Simulation summary

Ru at the Σ = 9 (114)[1-10] symmetric tilt grain boundary in fcc Cu (substituting for Cu, 3.69 solute atoms per nm²) was studied in r2SCAN meta-GGA (remark: a lower structure may exist), where its nearest-neighbour Ru–Ru spacing (minimum) equals 2.53 Å, its shortest Ru–Cu interatomic distance equals 2.67 Å, its QTAIM (Bader) atomic charge of the Ru solute equals -0.14 e and its dilation normal to the GB plane relative to the clean GB equals 0.07 Å.